Calculated properties

According to DFT (PBEsol), LuZnPO (R-3m, No. 166) has a single-crystal elastic constant C13 of 61.20 GPa, a single-crystal elastic constant C33 of 203.8 GPa, a single-crystal elastic constant C44 of 58.18 GPa, a Poisson's ratio (Hill) of 0.269, an isotropic aggregate VP of 5.040 km s⁻¹ and a transverse elastic wave velocity in the polycrystal of 2.835 km s⁻¹. According to DFT (PBEsol), LuMn2O6 (P-31m, No. 162) has a single-crystal elastic constant C13 of 125.8 GPa, a single-crystal elastic constant C33 of 216.5 GPa, a single-crystal elastic constant C44 of 90.69 GPa, a maximum site-projected spin moment of 2.086 Bohr magnetons, a Poisson's ratio (Hill) of 0.309 and an isotropic aggregate VP of 6.575 km s⁻¹. At the DFT (PBEsol) level, RbCd2BO3Br2 (R32, No. 155) shows a single-crystal elastic constant C13 of 16.31 GPa, a single-crystal elastic constant C33 of 21.81 GPa, a single-crystal elastic constant C44 of 3.91 GPa, a Poisson's ratio (Hill) of 0.353, an isotropic aggregate VP of 3.083 km s⁻¹ and a transverse elastic wave velocity in the polycrystal of 1.470 km s⁻¹. According to LDA+SOC, Na2MgSiTe4 (I-42m, No. 121) has a single-crystal elastic constant C13 of 15.21 GPa, a single-crystal elastic constant C33 of 68.23 GPa, a single-crystal elastic constant C44 of 9.85 GPa and a Poisson's ratio (Hill) of 0.350. At the DFT (PBEsol) level, Ba2ZrTiN4 (P4mm, No. 99) shows a single-crystal elastic constant C13 of 74.40 GPa, a single-crystal elastic constant C33 of 128.4 GPa, a single-crystal elastic constant C44 of 35.09 GPa, a Poisson's ratio (Hill) of 0.321, an isotropic aggregate VP of 5.387 km s⁻¹ and a transverse elastic wave velocity in the polycrystal of 2.765 km s⁻¹. According to rev-vdW-DF2, CaCdPH (R-3m, No. 166) has a single-crystal elastic constant C13 of 27.07 GPa, a single-crystal elastic constant C33 of 74.50 GPa, a single-crystal elastic constant C44 of 37.72 GPa, a Poisson's ratio (Hill) of 0.221, an isotropic aggregate VP of 4.914 km s⁻¹ and a transverse elastic wave velocity in the polycrystal of 2.941 km s⁻¹. According to DFT (PBEsol), HfNb3S6 (R-3) has a single-crystal elastic constant C13 of 46.00 GPa, a single-crystal elastic constant C33 of 151.1 GPa, a single-crystal elastic constant C44 of 58.07 GPa, a Poisson's ratio (Hill) of 0.222, an isotropic aggregate VP of 4.911 km s⁻¹ and a transverse elastic wave velocity in the polycrystal of 2.937 km s⁻¹. At the DFT-LDA level, LiGaSe2 (I-42d) shows a single-crystal elastic constant C13 of 38.15 GPa, a single-crystal elastic constant C33 of 58.63 GPa, a single-crystal elastic constant C44 of 27.18 GPa, a Poisson's ratio (Hill) of 0.319, an isotropic aggregate VP of 3.906 km s⁻¹ and a transverse elastic wave velocity in the polycrystal of 2.015 km s⁻¹. At the DFT (PBEsol) level, Ca3SSe2 (P-3m1) shows a single-crystal elastic constant C13 of 35.58 GPa, a single-crystal elastic constant C33 of 94.12 GPa, a single-crystal elastic constant C44 of 44.66 GPa, a Poisson's ratio (Hill) of 0.226, an isotropic aggregate VP of 5.432 km s⁻¹ and a transverse elastic wave velocity in the polycrystal of 3.233 km s⁻¹. According to DFT (PBEsol), CdHgZn3Te5 (R3m, No. 160) has a single-crystal elastic constant C13 of 29.15 GPa, a single-crystal elastic constant C33 of 85.91 GPa, a single-crystal elastic constant C44 of 16.22 GPa, a Poisson's ratio (Hill) of 0.320, an isotropic aggregate VP of 3.359 km s⁻¹ and a transverse elastic wave velocity in the polycrystal of 1.729 km s⁻¹. At the DFT (PBEsol) level, Y2SSeH2 (P-3m1, No. 164) shows a single-crystal elastic constant C13 of 43.79 GPa, a single-crystal elastic constant C33 of 179.3 GPa, a single-crystal elastic constant C44 of 74.43 GPa, a Poisson's ratio (Hill) of 0.191, an isotropic aggregate VP of 6.025 km s⁻¹ and a transverse elastic wave velocity in the polycrystal of 3.723 km s⁻¹. According to DFT (PBEsol), MgCd3Ge2O8 (R-3m, No. 166) has a single-crystal elastic constant C13 of 120.0 GPa, a single-crystal elastic constant C33 of 262.6 GPa, a single-crystal elastic constant C44 of 54.43 GPa, a Poisson's ratio (Hill) of 0.340, an isotropic aggregate VP of 6.051 km s⁻¹ and a transverse elastic wave velocity in the polycrystal of 2.978 km s⁻¹. According to DFT (PBEsol), Sr2PdCu (R3m, No. 160) has a single-crystal elastic constant C13 of 10.17 GPa, a single-crystal elastic constant C33 of 29.55 GPa, a single-crystal elastic constant C44 of 5.76 GPa, a Poisson's ratio (Hill) of 0.317, an isotropic aggregate VP of 2.960 km s⁻¹ and a transverse elastic wave velocity in the polycrystal of 1.533 km s⁻¹. According to DFT (PBEsol), AlB2N2P (I-4m2, No. 119) has a single-crystal elastic constant C13 of 137.0 GPa, a single-crystal elastic constant C33 of 397.0 GPa, a single-crystal elastic constant C44 of 199.2 GPa, a Poisson's ratio (Hill) of 0.195, a theoretical Vickers hardness (Hv, empirical model) of 25.10 GPa and an isotropic aggregate VP of 11.71 km s⁻¹. According to hybrid DFT (HSE06), MnInAl2 (I4/mmm) has a single-crystal elastic constant C13 of 32.42 GPa, a single-crystal elastic constant C33 of 119.3 GPa, a single-crystal elastic constant C44 of 19.73 GPa, a maximum site-projected spin moment of 4.273 Bohr magnetons, a Poisson's ratio (Hill) of 0.299 and an isotropic aggregate VP of 4.508 km s⁻¹. At the DFT (PBEsol) level, Cr2InB (P63/mmc, No. 194) shows a single-crystal elastic constant C13 of 112.8 GPa, a single-crystal elastic constant C33 of 279.5 GPa, a single-crystal elastic constant C44 of 121.0 GPa, a maximum site-projected spin moment of 0.306 Bohr magnetons, a Poisson's ratio (Hill) of 0.240 and an isotropic aggregate VP of 6.317 km s⁻¹. According to hybrid DFT (HSE06), LaCo2Ga (R-3m, No. 166) has a single-crystal elastic constant C13 of 24.49 GPa, a single-crystal elastic constant C33 of 125.7 GPa, a single-crystal elastic constant C44 of 12.45 GPa, a maximum site-projected spin moment of 2.017 Bohr magnetons, a Poisson's ratio (Hill) of 0.300 and an isotropic aggregate VP of 4.160 km s⁻¹. According to DFT-LDA, InGa4P3As2 (I-4m2, No. 119) has a single-crystal elastic constant C13 of 57.63 GPa, a single-crystal elastic constant C33 of 124.2 GPa, a single-crystal elastic constant C44 of 56.16 GPa, a Poisson's ratio (Hill) of 0.258, a theoretical Vickers hardness (Hv, empirical model) of 6.886 GPa and an isotropic aggregate VP of 5.354 km s⁻¹. According to DFT (PBEsol), MgAl2SnO6 (R3, No. 146) has a single-crystal elastic constant C13 of 97.75 GPa, a single-crystal elastic constant C33 of 315.7 GPa, a single-crystal elastic constant C44 of 102.3 GPa, a Poisson's ratio (Hill) of 0.259, an isotropic aggregate VP of 8.249 km s⁻¹ and a transverse elastic wave velocity in the polycrystal of 4.707 km s⁻¹. According to HSE06+D3(BJ), LuBiO2I2 (P4mm, No. 99) has a single-crystal elastic constant C13 of 18.60 GPa, a single-crystal elastic constant C33 of 40.67 GPa, a single-crystal elastic constant C44 of 18.52 GPa and a Poisson's ratio (Hill) of 0.227. According to DFT (PBEsol), MoCoAl5 (P4/mmm) has a single-crystal elastic constant C13 of 96.25 GPa, a single-crystal elastic constant C33 of 248.9 GPa, a single-crystal elastic constant C44 of 84.69 GPa, a maximum site-projected spin moment of 0.528 Bohr magnetons, a Poisson's ratio (Hill) of 0.278 and an isotropic aggregate VP of 7.086 km s⁻¹. At the DFT (PBEsol) level, InAl2P2As (I-4m2, No. 119) shows a single-crystal elastic constant C13 of 57.79 GPa, a single-crystal elastic constant C33 of 107.8 GPa, a single-crystal elastic constant C44 of 50.69 GPa, a Poisson's ratio (Hill) of 0.280, a theoretical Vickers hardness (Hv, empirical model) of 5.858 GPa and an isotropic aggregate VP of 5.850 km s⁻¹. At the DFT (PBEsol) level, Ti2GaP (R-3m) shows a single-crystal elastic constant C13 of 93.96 GPa, a single-crystal elastic constant C33 of 151.7 GPa, a single-crystal elastic constant C44 of 78.16 GPa, a Drude plasma energy ħω_p averaged over directions of 2.839 eV, an intraband plasma energy for polarisation parallel to the basal plane of 2.757 eV and an unscreened plasma frequency along c of 2.997 eV. According to DFT-LDA, HfZr2Cu (P4/mmm, No. 123) has a single-crystal elastic constant C13 of 104.8 GPa, a single-crystal elastic constant C33 of 164.5 GPa, a single-crystal elastic constant C44 of 68.49 GPa, a Poisson's ratio (Hill) of 0.323, an isotropic aggregate VP of 4.500 km s⁻¹ and a transverse elastic wave velocity in the polycrystal of 2.300 km s⁻¹. At the DFT (PBEsol) level, InAl2As2Sb (P3m1, No. 156) shows a single-crystal elastic constant C13 of 32.63 GPa, a single-crystal elastic constant C33 of 115.1 GPa, a single-crystal elastic constant C44 of 26.56 GPa, a Poisson's ratio (Hill) of 0.280, a theoretical Vickers hardness (Hv, empirical model) of 4.625 GPa and an isotropic aggregate VP of 4.673 km s⁻¹. At the DFT (PBEsol) level, ZnIn2Se4 (P-42m, No. 111) shows a single-crystal elastic constant C13 of 30.63 GPa, a single-crystal elastic constant C33 of 53.50 GPa, a single-crystal elastic constant C44 of 29.22 GPa, a Poisson's ratio (Hill) of 0.276, an isotropic aggregate VP of 3.458 km s⁻¹ and a transverse elastic wave velocity in the polycrystal of 1.923 km s⁻¹. According to DFT (PBEsol), LaNi2Sn (R-3m) has a single-crystal elastic constant C13 of 56.82 GPa, a single-crystal elastic constant C33 of 102.7 GPa, a single-crystal elastic constant C44 of 29.84 GPa, a Drude plasma energy ħω_p averaged over directions of 4.607 eV, an intraband plasma energy for polarisation parallel to the basal plane of 5.023 eV and an orientation-averaged ρλ product of 11.05 10⁻¹⁶ Ω m². According to DFT (PBEsol), MgCdZn3Te5 (R3m, No. 160) has a single-crystal elastic constant C13 of 28.00 GPa, a single-crystal elastic constant C33 of 83.42 GPa, a single-crystal elastic constant C44 of 14.64 GPa, a Poisson's ratio (Hill) of 0.322, an isotropic aggregate VP of 3.575 km s⁻¹ and a transverse elastic wave velocity in the polycrystal of 1.830 km s⁻¹. At the SOGGA level, BeZn2S2Se (I-4m2, No. 119) shows a single-crystal elastic constant C13 of 64.85 GPa, a single-crystal elastic constant C33 of 115.9 GPa, a single-crystal elastic constant C44 of 48.36 GPa, a Poisson's ratio (Hill) of 0.299, an isotropic aggregate VP of 5.527 km s⁻¹ and a transverse elastic wave velocity in the polycrystal of 2.960 km s⁻¹. According to DFT-LDA, La2AsTe (R-3m, No. 166) has a single-crystal elastic constant C13 of 55.46 GPa, a single-crystal elastic constant C33 of 102.5 GPa, a single-crystal elastic constant C44 of 59.92 GPa, a Poisson's ratio (Hill) of 0.267, an isotropic aggregate VP of 4.316 km s⁻¹ and a transverse elastic wave velocity in the polycrystal of 2.433 km s⁻¹. According to hybrid DFT (HSE06), Ba2ZnSi (R3m, No. 160) has a single-crystal elastic constant C13 of 4.55 GPa, a single-crystal elastic constant C33 of 36.46 GPa, a single-crystal elastic constant C44 of 2.74 GPa and a Poisson's ratio (Hill) of 0.282. At the HSEsol level, Ta2Pb (I4/mmm, No. 139) shows a single-crystal elastic constant C13 of 114.3 GPa, a single-crystal elastic constant C33 of 291.8 GPa, a single-crystal elastic constant C44 of 99.69 GPa, a Poisson's ratio (Hill) of 0.279, an isotropic aggregate VP of 4.263 km s⁻¹ and a transverse elastic wave velocity in the polycrystal of 2.362 km s⁻¹.